- cubic RuAl (ruthenium aluminide) [Pm3̄m], Pd randomly substituted for Ru, concentration 24% on the ruthenium sublattice, 11.8 per 100 sites overall, frozen ions, orientationally averaged: LDA + Kubo-Greenwood on PBEsol geometries residual (zero-temperature) resistivity 23.7 μΩ·cm, residual resistivity per unit defect concentration 2.0 μΩ cm per % of sites
- cubic NiAl (nickel monoaluminide) [Pm3̄m], B randomly substituted for Al, concentration 24% on the aluminum sublattice, 11.8 per 100 sites overall, frozen ions, orientationally averaged: LDA + Kubo-Greenwood on PBEsol geometries (remark: the lattice partly rebuilt itself on relaxing; not fully relaxed) residual (zero-temperature) resistivity 74.2 μΩ·cm, residual resistivity per unit defect concentration 6.3 μΩ cm per % of sites